LDA gives Cs4Sr4P2BiAs (space group I4mm) a heat of formation of -0.91 eV/atom.
GGA-PBEsol predicts that AgAlSiO4 (space group #82) has a long-wavelength refractive index n∞ averaged over polarisation directions of 1.778 and an extraordinary minus ordinary refractive index of -0.037.